Calculated properties

## reaction Mo(N(CH3)2)* → Mo(CH3NCH2)* + H* on Mo/Si-terminated tetragonal MoSi2(110)
optB88-vdW//rev-vdW-DF2 results
remark: this method puts whole depositions too far uphill
reaction energy relative to isolated adsorbed species, without coadsorbate interactions: 0.36 eV

## otherwise H-saturated Si(110) surface, band of the As-H stretch of AsH2 bonded to Ge (one mode per cell) at the reacting site after the step AsH3(g) → AsH2* + H* (at two bonded surface atoms (bare Ge and bare Ge)), simulation cell of 1.3 nm²
PBEsol results
remark: the product may have lower forms
harmonic frequency: 2125 cm-1

## complex of Zn(CH$_3$)$_2$ with atomic oxygen that precedes the gas-phase abstraction yielding Zn(CH$_2$)(CH$_3$) and OH, S = 1
ωB97X-D3(BJ) results
remark: a structure keeps a stray imaginary mode
entropy change from the isolated reactants at 298 K and 1 bar: -94.0 J/(mol K)
d(Zn–O) of the additional bond between the reactants: 1.83 Å
Mayer bond order of the additional Zn–O bond between the two reactants: 0.91
Hirshfeld fragment charge (first reactant): 0.35 e
sum of atomic spin populations over the first reactant: 0.99

## magnesium oxide (MgO), N-Ga pair ($\mathrm{N_{O}}$–$\mathrm{Ga_{Mg}}$), charge -1, spin 1/2, about C4v symmetry, nucleus: N with 1 Ga at 1.90 Å and 5 Mg at 2.08 to 2.10 Å, part of the defect, 1.9 Å from the atom with the most spin
r2SCAN on HSE06 geometries results
remark: this charge is never the stable one
¹⁴N nuclear quadrupole coupling constant: 1.53 MHz
Voronoi spin population of the atom: 0.067 electrons

## fluorinated (010)-oriented beta-phase Ga$_2$O$_3$, fluorine areal density 11.6×10¹⁴ cm⁻², ligand transfer F* + TiCl4 → Cl* + TiFCl3, which hands Cl to a top Ga atom (originally bonded to 3 F and 2 O; already with 2 Cl in place of as many F), cell area 1.37 nm²
r2SCAN+rVV10 results
remark: this method missed its lab check on barriers; no saddle was found; the ligand ends on another atom; the surface is metastable, as it has a lower form
barrier height measured from the adsorbed state: 0.86 eV

## HfZrO4 (Pc), N on O's site next to Sr on Hf's site, polar orthorhombic phase, Hf and Zr in alternate (001) planes, charge -1, on the O site with 2 Hf at 2.12 to 2.24 Å and 2 Zr at 2.15 to 2.26 Å, atom: Hf with 6 O at 2.00 to 2.25 Å and 1 N at 2.12 Å, 2.1 Å from the defect
r2SCAN ΔSCF results
remark: such values missed their lab check, which had only other elements; the frozen core may make Hf's shifts 10 to 20% too large
ΔE$_B$(Hf 4f) relative to the perfect crystal: -0.48 eV
Hf 4f initial-state CLS vs. defect-free bulk: -0.42 eV
ΔE$_B$(Hf 4f) due to final-state effects (vs. the pristine host): -0.06 eV

## wurtzite AlN (P63mc), Tc on Al's site, net spin 1 μB at charge +1 and 0 μB at charge 0
r2SCAN results
remark: such values missed their lab check
full width at half maximum of the emission band at 0 K for electron capture at charge +1: 0.47 eV
emission FWHM at 0 K for hole capture in charge state 0: 0.48 eV

## amorphous In-Ga-Zn-O (In:Ga:Zn = 1:1:2), O atom (bonded to 2 Ga and 1 Zn at 1.81 to 1.97 Å), defect-free quenched configuration #8
r2SCAN results
remark: such values missed their lab check; a learned potential made the glass
NQCC C_Q for ¹⁷O: 4.82 MHz
quadrupolar asymmetry parameter η$_Q$: 0.69

## amorphous In-Ga-Zn-O (In:Ga:Zn = 3:1:2), In atom (neighbours O at 2.13, 2.16, 2.16, 2.24, 2.27 and 2.28 Å; nearest metal Ga at 2.94 Å; 1.95 Å from the defect) at an O vacancy (charge +2; the missing O was bonded to 2 In, 1 Ga and 1 Zn; nearest metals In at 1.9 Å, Ga at 2.0 Å, In at 2.6 Å, In at 2.9 Å and Zn at 3.2 Å)
LAK on r2SCAN geometries results
remark: such values missed their lab check, which had only other elements; a learned potential made the glass; includes a lasting rearrangement of the glass
QCC C_Q for In-115: 235 MHz
quadrupolar asymmetry parameter η$_Q$: 0.58

## amorphous In-Zn oxide (In:Zn = 2:1), Zn atom (bonded to 4 O; 3.88 Å from the defect) at interstitial H (charge +1; as a hydroxyl; nearest metals In at 2.6 Å, In at 2.7 Å, In at 3.0 Å, In at 3.1 Å and In at 3.1 Å)
LAK on r2SCAN geometries results
remark: such values missed their lab check; a learned potential made the glass; includes a lasting rearrangement of the glass
C_Q (e²qQ/h) of ⁶⁷Zn: -19.8 MHz

## H-terminated Ge(111) (one H per top Ge atom) with 3.2 H per nm² additionally adsorbed, reaction 1/2 H2(g) → H(surface), cell area 1.25 nm²
rev-vdW-DF2//r2SCAN+rVV10 results
remark: r2SCAN+rVV10 missed its lab check on metals; a rebuilt layer, which a real surface needn't reach
mean energy change of the reaction on going from zero to this coverage: 0.30 eV
average ΔE of reaction over the coverage range from 1.6 per nm² to the present coverage: 0.20 eV

## monoclinic ZrO$_2$($\bar{1}$11) hydroxylated to 4.5 bridged OH groups/nm², Ru atom (bonded to 10 C) of intact adsorbed Ru(EtCp)2, adsorbed at a surface density of 0.75 × 10¹⁴ per cm²
HSE06 ΔSCF on r2SCAN+rVV10 geometries results
remark: not checked against measurements; less sure for a transition metal in a compound
core-level Ru 3d5/2 binding-energy shift (relative to Ru bonded to 10 C in gaseous Ru(EtCp)2): -0.43 eV